DFT results

* Co$_2$AuS$_4$ [I4$_1$/amd, no. 141], neutral S monovacancy (VS), 28-atom supercell: GAM DOS near E$_F$ (about ±0.4 eV) 0.535 states/eV per atom
* rutile tungsten(IV) oxide: PBEsol DOS near E$_F$ (about ±0.4 eV) 0.272 states/eV per atom
* Hf2ZrRhAu2Al3 [Amm2], neutral H interstitial, 36-atom cell: vdW-DF3-opt2 DOS near E$_F$ (about ±0.4 eV) 0.523 states/eV per atom
* monoclinic URu2Si2 [C2/m]: LDA DOS near E$_F$ (about ±0.4 eV) 1.437 states/eV per atom, highest spin moment of any atom 1.400 Bohr magnetons; vs observed: URu2Si2 (phase not stated): ordered moment 0.03 μB (for U, approximate; tiny moment in hidden-order phase, possibly not intrinsic, neutron scattering)
* B$_6$N$_3$P$_2$As [P3m1, no. 156]: LDA DOS near E$_F$ (about ±0.4 eV) 0.044 states/eV per atom
* ordered MgIn$_{0.5}$Ga$_{0.5}$ [P4/mmm, no. 123], Zn on the In site (ZnIn), 8.33% Zn doping: HSE06 (remark: doubtful) DOS near E$_F$ (about ±0.4 eV) 0.306 states/eV per atom
* Sr2IrAuIn4 [Amm2]: optB88-vdW DOS near E$_F$ (about ±0.4 eV) 0.483 states/eV per atom
* Sc$_5$SbTe$_5$ [P$\bar{1}$, no. 2], neutral Te-on-Sc antisite (TeSc) (site 2 of 3), 33-atom supercell: LDA DOS near E$_F$ (about ±0.4 eV) 0.332 states/eV per atom
* RhPt$_3$ [Pm$\bar{3}$m, no. 221], Pd on the Pt site (PdPt), 16.7% Pd doping: LDA DOS near E$_F$ (about ±0.4 eV) 1.545 states/eV per atom
* V$_{12}$IrRh$_3$ [Fm$\bar{3}$, no. 202]: mBEEF DOS near E$_F$ (about ±0.4 eV) 0.836 states/eV per atom
* AgGa$_6$Sn [P4/mmm, no. 123], Mg on the Ag site (MgAg), 1 of 4 replaced: vdW-DF-cx DOS near E$_F$ (about ±0.4 eV) 0.361 states/eV per atom
* HfMoN$_2$ [P$\bar{6}$m2, no. 187]: LDA DOS near E$_F$ (about ±0.4 eV) 0.434 states/eV per atom